{"formula": "InGaZnO4 (amorphous, quench rate = 3 K/ps)", "case": "O atom (neighbours Ga at 1.83 Å (which has 4 O), Zn at 1.94 Å (4 O), In at 2.14 Å (5 O); H at 2.25 Å; 2.25 Å from the defect) at interstitial H (charge 0; as H on metal; nearest metals Zn at 1.7 Å, Ga at 2.1 Å, Zn at 2.8 Å, Ga at 3.2 Å and In at 3.4 Å)", "xc": "LAK on r2SCAN geometries", "remark": "a learned potential made the glass; this form is never the stable one in HSE06", "spin-up minus spin-down s-electron count in the atomic PAW sphere [electrons]": 0.009, "atomic p spin population (PAW sphere) [electrons]": 0.127}